a-SiO2 slab with 4.1 surface OH per nm², inhibitor layer of (dimethylamino)trimethylsilane (bound by SiMe3(NMe2) + H* → SiC3H9* + C2H7N), 1.45 nm² supercell
functional: ωB97M-V//r²SCAN+rVV10
remark: r2SCAN+rVV10 missed its lab check on layers' densities and losses; one patch of a glass that a learned potential made; the slab has a lower form
maximum coverage before sites run out or added molecules gain over 0.5 eV less than the first: 2.8 molecules per nm²

cubic BAs [F-43m, #216], Sb dopant on a B site (Sb_{B}), 1E20 defects/cc, defect charge +2, free-carrier scattering off
functional: HSE06 (partly with r²SCAN force constants) + T-matrix and Boltzmann transport
remark: the same calculation in r2SCAN missed its lab check on dopants that give free carriers; from a small supercell, whose images affect the defect strongly
κ_L at 200 K: 190 W/m-K
κ_L at 400 K: 130 W/m-K
κ_L at 600 K: 106 W/m-K